{"compound": "gas-phase reaction AlH3(py) → AlH3 + pyridine", "system": "py: pyridine", "method": "a collision-limit estimate on CCSD(T)//PBE0-D3(BJ)", "remark": "not checked against measurements", "upper-limit estimate of log10(k_∞ / s⁻¹) at T = 200 °C": 3.3, "upper-limit estimate of log10(k_∞ / s⁻¹) at T = 300 °C": 5.7, "upper-limit estimate of log10(k_∞ / s⁻¹) at T = 400 °C": 7.4}
{"compound": "gas-phase reaction TaF5(NCMe) → TaF5 + MeCN", "system": "NCMe: acetonitrile", "method": "a collision-limit estimate on ωB97M(2)//PBE0-D3(BJ)", "remark": "not checked against measurements", "upper-limit estimate of log10(k_∞ / s⁻¹) at T = 200 °C": 6.7, "upper-limit estimate of log10(k_∞ / s⁻¹) at T = 300 °C": 8.5, "upper-limit estimate of log10(k_∞ / s⁻¹) at T = 400 °C": 9.8}
{"compound": "gas-phase reaction AlCl3(py) → AlCl3 + pyridine", "system": "py: pyridine", "method": "a collision-limit estimate on CCSD(T)//PBE0-D3(BJ)", "remark": "not checked against measurements", "upper-limit estimate of log10(k_∞ / s⁻¹) at T = 200 °C": -0.4, "upper-limit estimate of log10(k_∞ / s⁻¹) at T = 300 °C": 2.9}
{"compound": "the gas-phase reaction WCp2H2 → WCpH2 + Cp", "method": "a collision-limit estimate on PBE0-D3(BJ)", "remark": "not checked against measurements; a ground state's spin is unsure", "upper-limit estimate of log10(k_∞ / s⁻¹) at T = 200 °C": -34.3, "upper-limit estimate of log10(k_∞ / s⁻¹) at T = 300 °C": -24.3, "upper-limit estimate of log10(k_∞ / s⁻¹) at T = 400 °C": -17.2}